Compound & Space group & Method & Result \\
\hline
C12H12BN8Tl & P-1, #2 & r2SCAN+rVV10 & average Bader volume of Tl 31.9 Å³; average Bader volume of B 1.4 Å³; average Bader volume of C 10.2 Å³; average Bader volume of N 13.8 Å³; average Bader volume of H 6.2 Å³ \\
C12H14N2O10U & P-1, #2 & r2SCAN+rVV10 shifted to the HSE06 gap & refractive index at 589 nm in a direction 38° from the b axis 1.65; refractive index at 36° from [001] at a wavelength of 589 nm 1.74; refractive index at 589 nm in a direction 34° from the a axis 1.83 \\
CaGa2Te4 & Cccm, #66 & r2SCAN+rVV10 & average partial charge on calcium by Bader partitioning 1.51 e; average partial charge on gallium by Bader partitioning 0.70 e; average partial charge on tellurium by Bader partitioning -0.73 e \\
Pa2OF8 & C2/m, #12 & r2SCAN & protactinium electric field gradient (Vzz) -25.1 ×10²¹ V/m²; η of the EFG at Pa 0.02; oxygen electric field gradient (Vzz) 2.96 ×10²¹ V/m²; η of the EFG at O 0.36; O quadrupolar coupling magnitude 1.83 MHz; highest O NQR frequency 0.537 MHz \\
Ti5TaRu4 & P4/mmm, #123 & r2SCAN & unscreened Drude plasma energy 4.14 eV; minimum Drude plasma frequency over polarization directions 3.01 eV; energy of the lowest plasmon mode 11.09 eV; αs (opaque sample) 42 %; luminous transmittance of a 10 nm thick film 12 %; width of the photon-energy range with hyperbolic dispersion 0.00 eV \\
TbNi2P2 & I4/mmm, #139 & r2SCAN & N_5d(EF) of Tb in states/(eV·Tb atom) 0.29; N_3d(EF) of Ni in states/(eV·Ni atom) 0.38; N_3p(EF) of P in states/(eV·P atom) 0.19 \\
C15H10O2 & P-1 & r2SCAN+rVV10 & electron effective mass along an axis tilted 14 degrees from [111] 3.4 m0; me* at 17° from b 22 m0; electron effective mass along an axis tilted 30 degrees from [10−1] 36 m0 \\
Li4NiPd3O8 & C2/m, #12 & HSE06 & largest absolute integrated magnetization in any Ni atomic sphere 1.71 μ_B \\
C6H12N5NaO5 & P-1, #2 & r2SCAN+rVV10 shifted to the HSE06 gap & absorption threshold for vertical transitions at α = 1 μm⁻¹ 3.84 eV; calculated absorption edge offset above Eg 0.02 eV; absorption threshold for vertical transitions at α = 10 μm⁻¹ 3.84 eV; optical absorption coefficient for vertical transitions at a wavelength of 589 nm 0.00 per μm; maximum theoretical PV efficiency for a 0.5-micrometer-thick absorber (direct absorption only) 0.2 % \\
RbInH4 & I41/a & r2SCAN & average Bader volume of Rb 29.7 Å³; average Bader volume of In 25.4 Å³; average Bader volume of H 14.1 Å³ \\
Sr9Sn3O2 & P-3m1, #164 & r2SCAN & shear modulus 32.4 GPa; tensile modulus 76.0 GPa; Poisson's ratio σ 0.17; density 4.57 g/cm^3; incompressibility K 38.5 GPa; universal anisotropy 0.04 \\
W2BeB & Amm2, #38 & r2SCAN & unscreened Drude plasma energy 6.06 eV; minimum Drude plasma frequency over polarization directions 5.34 eV; LSPR quality factor −ε′/ε″ (λ = 633 nm) 0.05; αs (opaque sample) 40 %; luminous transmittance of a 10 nm thick film 28 %; width of the photon-energy range with hyperbolic dispersion 0.00 eV \\